CsCaMn₂Br₈ (P-3)
functional: r2SCAN+U+rVV10
electric field gradient (EFG) Vzz at cesium nuclei: 0.46 ×10²¹ V/m²
Cs-site field-gradient asymmetry parameter: 0.00
magnitude of the Cs quadrupole coupling constant: 0.038 MHz
highest-frequency Cs NQR line: 0.008 MHz
electric field gradient (EFG) Vzz at calcium nuclei: -0.46 ×10²¹ V/m²
Ca-site field-gradient asymmetry parameter: 0.00

NaTlBr2 (R-3m)
functional: r2SCAN+rVV10
electric field gradient (EFG) Vzz at sodium nuclei: 0.134 ×10²¹ V/m²
Na-site field-gradient asymmetry parameter: 0.00
magnitude of the Na quadrupole coupling constant: 0.337 MHz
highest-frequency Na NQR line: 0.169 MHz
electric field gradient (EFG) Vzz at thallium nuclei: -5.14 ×10²¹ V/m²
Tl-site field-gradient asymmetry parameter: 0.00

calcium closo-dodecaborate (C2/c)
functional: r²SCAN
electric field gradient (EFG) Vzz at calcium nuclei: 2.69 ×10²¹ V/m²
Ca-site field-gradient asymmetry parameter: 0.06
magnitude of the Ca quadrupole coupling constant: 2.65 MHz
highest-frequency Ca NQR line: 0.568 MHz

AlCrWO₆ (P-31c)
functional: r2SCAN+U
electric field gradient (EFG) Vzz at aluminum nuclei: 0.104 ×10²¹ V/m²
Al-site field-gradient asymmetry parameter: 0.00
magnitude of the Al quadrupole coupling constant: 0.369 MHz
highest-frequency Al NQR line: 0.111 MHz
electric field gradient (EFG) Vzz at chromium nuclei: 0.196 ×10²¹ V/m²
Cr-site field-gradient asymmetry parameter: 0.13

K₂YP₂S₇ (C2)
functional: r2SCAN+rVV10
electric field gradient (EFG) Vzz at yttrium nuclei: -5.31 ×10²¹ V/m²
Y-site field-gradient asymmetry parameter: 0.47

BaZnAs₂ (Cmcm)
functional: r2SCAN+rVV10
electric field gradient (EFG) Vzz at barium nuclei: 3.79 ×10²¹ V/m²
Ba-site field-gradient asymmetry parameter: 0.07
magnitude of the Ba quadrupole coupling constant: 21.6 MHz
highest-frequency Ba NQR line: 10.8 MHz
electric field gradient (EFG) Vzz at zinc nuclei: -0.32 ×10²¹ V/m²
Zn-site field-gradient asymmetry parameter: 0.78

YNiRh₂Si₂ (Imma)
functional: r²SCAN
electric field gradient (EFG) Vzz at rhodium nuclei: 1.01 ×10²¹ V/m²
Rh-site field-gradient asymmetry parameter: 0.37
electric field gradient (EFG) Vzz at silicon nuclei: -3.68 ×10²¹ V/m²
Si-site field-gradient asymmetry parameter: 0.75

Ti₃CBi (Cmcm)
functional: r²SCAN
electric field gradient (EFG) Vzz at carbon nuclei: -0.13 ×10²¹ V/m²
C-site field-gradient asymmetry parameter: 0.86
electric field gradient (EFG) Vzz at bismuth nuclei: 44.0 ×10²¹ V/m²
Bi-site field-gradient asymmetry parameter: 0.44
magnitude of the Bi quadrupole coupling constant: 449 MHz
highest-frequency Bi NQR line: 73.6 MHz

RbPuO₄ (P2₁/c)
functional: r2SCAN+U
electric field gradient (EFG) Vzz at rubidium nuclei: -2.80 ×10²¹ V/m²
Rb-site field-gradient asymmetry parameter: 0.84
magnitude of the Rb quadrupole coupling constant: 9.02 MHz
highest-frequency Rb NQR line: 5.02 MHz

Zr₂Au₃Ga (Fmmm)
functional: r²SCAN
electric field gradient (EFG) Vzz at gallium nuclei: 9.47 ×10²¹ V/m²
Ga-site field-gradient asymmetry parameter: 0.13
magnitude of the Ga quadrupole coupling constant: 39.2 MHz
highest-frequency Ga NQR line: 19.6 MHz

NaBi(SO₄)₂ (P2₁/m)
functional: r²SCAN
electric field gradient (EFG) Vzz at sodium nuclei: -0.62 ×10²¹ V/m²
Na-site field-gradient asymmetry parameter: 0.58
magnitude of the Na quadrupole coupling constant: 1.55 MHz
highest-frequency Na NQR line: 0.816 MHz
electric field gradient (EFG) Vzz at bismuth nuclei: 9.55 ×10²¹ V/m²
Bi-site field-gradient asymmetry parameter: 0.97

Pd₃Cu (Imm2)
functional: r²SCAN
electric field gradient (EFG) Vzz at copper nuclei: 0.87 ×10²¹ V/m²
Cu-site field-gradient asymmetry parameter: 0.23
magnitude of the Cu quadrupole coupling constant: 4.61 MHz
highest-frequency Cu NQR line: 2.33 MHz

La3P (Pnma)
functional: r2SCAN+rVV10
electric field gradient (EFG) Vzz at phosphorus nuclei: -1.12 ×10²¹ V/m²
P-site field-gradient asymmetry parameter: 0.35

BaGeTeO₆ (P-6c2)
functional: r²SCAN
electric field gradient (EFG) Vzz at barium nuclei: -16.0 ×10²¹ V/m²
Ba-site field-gradient asymmetry parameter: 0.00
magnitude of the Ba quadrupole coupling constant: 91.3 MHz
highest-frequency Ba NQR line: 45.7 MHz
electric field gradient (EFG) Vzz at germanium nuclei: 0.84 ×10²¹ V/m²
Ge-site field-gradient asymmetry parameter: 0.00

LiCoTiSe₃ (P2₁/m)
functional: r²SCAN
electric field gradient (EFG) Vzz at lithium nuclei: 0.125 ×10²¹ V/m²
Li-site field-gradient asymmetry parameter: 0.18
magnitude of the Li quadrupole coupling constant: 0.121 MHz
highest-frequency Li NQR line: 0.061 MHz
electric field gradient (EFG) Vzz at cobalt nuclei: 3.81 ×10²¹ V/m²
Co-site field-gradient asymmetry parameter: 0.21

LaBi2O4Te (P4/mmm)
functional: r²SCAN
electric field gradient (EFG) Vzz at lanthanum nuclei: -13.5 ×10²¹ V/m²
La-site field-gradient asymmetry parameter: 0.00
magnitude of the La quadrupole coupling constant: 67.2 MHz
highest-frequency La NQR line: 14.4 MHz
electric field gradient (EFG) Vzz at bismuth nuclei: -20.9 ×10²¹ V/m²
Bi-site field-gradient asymmetry parameter: 0.00